{"compound": "K2H6PbO6", "space_group": "R-3", "system": "P substituting for O, 1 in 24", "method": "HSE06", "remark": "doubtful: two programs disagree under PBEsol", "highest spin moment of any atom [μ_B]": 0.132}
{"compound": "tetragonal In2 Sb1 Te1", "space_group": "P4/mmm", "system": "(110) face, 9.1 Å film", "method": "MS-B86bl", "remark": "doubtful: it includes the strain energy of another functional's geometry", "surface energy [J/m2]": 0.2}
{"compound": "orthorhombic Ba3 I2 Si1", "space_group": "Fddd", "system": "As atom occupying a Si lattice site, 1 in 4", "method": "r²SCAN", "computed maximum gap around the Fermi energy [eV]": 0.322, "computed E_gap (HOMO-LUMO) [eV]": 0.000}
{"compound": "Hf3TiTe8", "system": "As substituting for Te (next to 3 Hf) in a sheet, 1 in 24", "method": "LDA", "remark": "doubtful: it includes the strain energy of another functional's geometry", "substitutional energy [eV]": 0.6}
{"compound": "monoclinic BaMoO4 (barium molybdate(VI))", "space_group": "P21/m", "system": "(100) face, 13.8 Å film", "method": "PET-MAD-S 1.6 (machine-learned potential)", "surface energy [J/m2]": 0.4}
{"compound": "tetragonal Ag1 Cu1 Hg1 S4 Si1", "space_group": "I-4", "method": "r²SCAN", "computed energy gap [eV]": 0.6}
{"compound": "CsLiTlBi", "space_group": "R3m", "system": "(11-20) surface, 7.3 Å film", "method": "HSE06", "mean nearest-neighbor separation [Å]": 3.113, "extent of the slab's atomic coordinates along the surface normal [Å]": 5.798, "smallest interatomic separation [Å]": 2.805}
{"compound": "rhombohedral Au2 Cu1 Zn4", "space_group": "R-3m", "system": "(0001) face, 6.8 Å film", "method": "WC", "computed energy gap [eV]": 0.0}
{"compound": "orthorhombic Al2 As3 Ga2 P1", "space_group": "Fmm2", "system": "neutral interstitial As, 40-atom cell, from the pure elements", "method": "r²SCAN", "E_f [eV]": 4.0}
{"compound": "tetragonal Ge2 Si1 Sr5", "space_group": "I4/mcm", "system": "neutral N interstitial, 32-atom cell", "method": "HSE06", "density of electronic states g(E) within roughly 0.4 eV on either side of the Fermi level [states/eV per atom]": 0.469}
{"compound": "tetragonal Ge3 Ni1 Pt4 Sr2", "space_group": "P-4m2", "system": "neutral vacant Ge site (4-fold site), 30-atom cell", "method": "r²SCAN", "mean radial displacement of the defect's first coordination shell (positive outward) [Å]": 0.076, "max. displacement of host atoms [Å]": 0.104}
{"compound": "WC-type niobium(III) nitride", "space_group": "P-6m2", "system": "Cu atom occupying a Nb lattice site, 1 in 18", "method": "HSE06", "substitutional energy [eV]": 4.5}